DFT results

formula; case; functional; remark; result
4H-silicon carbide; substitutional Gd on the Si site (Gd_Si), 2a site, CN = 4 (C), d_avg = 1.88 Å; r2SCAN with HSE06 band edges; this method missed its lab check on levels; "ZPL (e⁻ capture at q = 0) 2.14 eV; lattice relaxation energy for electron capture by the 0 charge state 0.39 eV; avg. phonon energy (e⁻ capture at q = 0) 66 meV; lower bound on the electron–phonon coupling strength (Huang–Rhys S) for electron capture at defect charge 0 6.0; classical NMP barrier (e⁻ capture, initial charge state 0) 1.92 eV; PL band width W(300 K) for electron capture by the 0 state 0.41 eV"
alpha-calcium fluoride; interstitial Ti atom (Ti_i); DD-RSH-CAM; "a lower state may be missing; the guest may have taken a host atom's site; this method missed its lab check on levels"; "ZPL (h⁺ capture at q = +2) 6.75 eV; reorganization energy for hole capture by the q = +2 defect 2.62 eV; Eem (radiative h⁺ capture, initial charge +2) 4.13 eV; PL band width W(300 K) for hole capture by the +2 state 1.01 eV"
polar orthorhombic zirconium oxide; interstitial Li atom (Li_i); r2SCAN with HSE06 band edges + a polaron self-interaction correction; "the carriers may be the host's own; a lower state may be missing"; "ZPL (h⁺ capture at q = 0) 4.79 eV; reorganization energy for hole capture by the q = 0 defect 0.91 eV; mean phonon energy ħω for hole capture at q = 0 64 meV; lower bound to the Huang-Rhys S factor for hole capture at a centre in charge state 0 14.2; classical hole capture barrier from the configuration coordinate diagram (initial charge 0) 4.16 eV; PL band width W(300 K) for hole capture by the 0 state 0.62 eV"
CuAu-I Ga0.5Al0.5As; substitutional Pt on the Al site (Pt_Al), alloy with ordered site occupancies; r2SCAN with HSE06 band edges; -; "ZPL (e⁻ capture at q = 0) 0.95 eV; lattice relaxation energy for electron capture by the 0 charge state 0.15 eV; avg. phonon energy (e⁻ capture at q = 0) 26 meV; classical NMP barrier (e⁻ capture, initial charge state 0) 1.05 eV; PL band width W(300 K) for electron capture by the 0 state 0.22 eV"